Simulation summary

r²SCAN+rVV10 run on C10H10Cu3N4O12 [P21/c] finished: bulk modulus B0 = 38 GPa
r2SCAN run on W2Pr2O9 [P21/c] finished: c-axis electron effective mass = 1.5 m0, electron effective mass m* parallel to the reciprocal axis a* = 20 m0, effective electron mass in the b direction = 20 m0